Task: estimate the r²SCAN+rVV10 result for MgPu₂Br₆ (magnesium plutonium bromide) [C2/m, No. 12].
Answer: exfoliation energy 11.7 meV/Å^2, E_exf per atom 53 meV/atom, ionization potential (IP) of the isolated layer 4.42 eV and monolayer EA 4.20 eV

Task: estimate the DD-RSH-CAM result for a fluorine-on-oxygen substitution in Ba(ClO₃)₂·H₂O [C2/c, No. 15] (site 4e at 0 0.8 0.25) (remark: further charges may be stable).
Answer: donor level (0/+1) above E_v 4.92 eV, donor level (0/+1) below E_c 5.07 eV, acceptor level (−1/0) above E_v 5.37 eV and acceptor level (−1/0) below E_c 4.62 eV

Q: What does r²SCAN give for the (010) surface of Ga4GeS7 [Pc] (ending in GaS over Ge)?
A: The azimuthally averaged tensile surface stress is -0.3 N/m.

Q: What does r²SCAN+rVV10 with HSE06 band edges give for F on Te's site in InSiTe3 [C2/m] (site 8j at 0.24 0.17 0.74, in the growth that favours it most)?
A: The formation energy at the VBM for charge state +1 is 0.22 eV, the formation energy at the VBM for charge state 0 is 1.29 eV and the formation energy at the VBM for charge state -1 is 2.95 eV.